compound; symmetry; functional; speed of sound (longitudinal, polycrystalline) [km/s]; transverse acoustic velocity vT in polycrystalline form [km/s]; Debye temperature ΘD from the average sound velocity [K]
Cs₂LiGaCl₆; Fm3̄m; SevenNet-0 (machine-learned potential); 3.055; 1.504; 167.4
MgZnSc4O8; F-43m; SevenNet-l3i5 (machine-learned potential); 7.745; 4.192; 604.6